Calculated properties

Crystal; Case; Functional; Remark; Isotropic ²⁷Al hyperfine coupling a [MHz]; Axial ²⁷Al hyperfine coupling b (A∥ = a + 2b) [MHz]
aluminum nitride; substitutional Na on the Al site, charge 0, spin 1, about Cs symmetry, nucleus: Al with 4 N at 1.87 to 1.88 Å, 1.88 Å from the atom with the most spin, mean of 2 alike; r²SCAN on HSE06 geometries; the isotropic part lacks core polarization; -14.1; 0.37